crystal & space group & system & method & result \\
\hline
Ag3Bi2PS6 & #164 & - & DFT (PBE) & ΔEf -0.08 eV atom⁻¹ \\
TiNbRu2 & P4/mmm & - & DFT (PBEsol) & DOS near EF (about ±0.2 eV) 0.898 states/eV per atom; mean Fermi speed 3.502 10⁵ m/s; Hill shear modulus 76.78 GPa; VRH Young's modulus 208.6 GPa; elastic stiffness coefficient c11 350.1 GPa; elastic stiffness coefficient c12 179.4 GPa \\
B2 CuPd & Pm-3m & +2% biaxial strain in the (001) plane & AM05 & mean Fermi speed 3.804 10⁵ m/s; strain energy 3.970 meV per atom; average in-plane stress (tensile positive) 2.069 GPa \\
MgYLuO4 & I4mm & - & SevenNet-0 (machine-learned potential) & ΔEf -3.09 eV atom⁻¹ \\
calcium lead titanium oxide (CaPbTi2O6) & #25 & - & mBJ & hole eff. mass (directional harmonic avg.) 1.628 m₀ \\
Hg2AsF & #160 & at 2 GPa & DFT (PBE) & volume strain εV -8.242 % \\
ordered SnS1.75Se0.25 & #160 & +1.5% [1-100] uniaxial strain & DFT (PBE) & theoretical band gap 0.93 eV \\
TiSe2 & - & sheet & DFT (PBE) & electron work function 5.33 eV \\